Simulation summary

Within PBEsol, AlB2-type chromium diboride is found to have a magnetic moment of 0.19 μB/atom.
cubic La2FeAlSe6 (Fm-3m) was studied in HSE06 (remark: doubtful: the run may have ended in a false, metastable or unconverged electronic or spin state), where its magnetic moment equals 0.50 μB/atom.